Simulation summary

sapphire (aluminium oxide), N_O–Zn_Al pair, charge 0, spin 1, about C1 symmetry, nucleus: O with 4 Al at 1.86 to 1.99 Å, 2.61 Å from the atom with the most spin; hybrid DFT (HSE06); p-orbital spin population in the atom's PAW sphere: 0.040 electrons
beta-Ga2O3 [C2/m], Hf on Ga's site next to Mg on Ga's site, charge +1, spin 1/2, on the Ga site with 6 O at a mean 2.00 Å and the Ga site with 6 O at a mean 2.00 Å, about C1 symmetry, nucleus: O with 2 Ga at 1.81 to 1.82 Å and 1 Mg at 1.98 Å, 2.89 Å from the atom with the most spin; hybrid DFT (HSE06); p-orbital spin population in the atom's PAW sphere: 0.023 electrons
monoclinic hafnium dioxide, point defect Ag_Hf, charge -2, spin 1/2, about C1 symmetry, nucleus: O with 2 Hf at 1.99 to 2.06 Å and 1 Ag at 2.06 Å, 2.06 Å from the atom with the most spin; hybrid DFT (HSE06); p-orbital spin population in the atom's PAW sphere: 0.117 electrons
ordered Hf0.5Zr0.5O2 [Pc], Al_Zr–Si_Hf pair, polar orthorhombic phase, Hf and Zr in alternate (001) planes, charge 0, spin 1/2, about C1 symmetry, nucleus: O with 1 Si at 1.79 Å, 1 Zr at 2.50 Å and 1 Hf at 2.74 Å, with the most spin; hybrid DFT (HSE06) (remark: a lower, rearranged state exists); p-orbital spin population in the atom's PAW sphere: 0.610 electrons
zircon-type hafnium(IV) silicate, Si_Hf–Y_Hf pair, charge 0, spin 1/2, about Cs symmetry, nucleus: O with 1 Si at 1.70 Å and 1 Y at 2.50 Å, with the most spin; hybrid DFT (HSE06) (remark: a lower, rearranged state exists); p-orbital spin population in the atom's PAW sphere: 0.690 electrons
wurtzite AlN [P63mc], Mg on Al's site next to Ti on Al's site, charge -1, spin 1/2, about Cs symmetry, nucleus: N with 3 Al at 1.87 Å and 1 Ti at 2.09 Å, 2.09 Å from the atom with the most spin; hybrid DFT (HSE06); p-orbital spin population in the atom's PAW sphere: 0.002 electrons
rock-salt magnesium monoxide, point defect Mn_Mg, charge 0, spin 5/2, about Oh symmetry, nucleus: O with 5 Mg at 2.06 to 2.11 Å and 1 Mn at 2.16 Å, 2.16 Å from the atom with the most spin, mean of 6 alike; hybrid DFT (HSE06); p-orbital spin population in the atom's PAW sphere: 0.035 electrons
monoclinic ZrO2 [P21/c], Fe on Zr's site, charge -2, spin 2, about C1 symmetry, nucleus: O with 2 Zr at 2.00 to 2.03 Å and 1 Fe at 2.15 Å, 2.15 Å from the atom with the most spin; hybrid DFT (HSE06); p-orbital spin population in the atom's PAW sphere: 0.033 electrons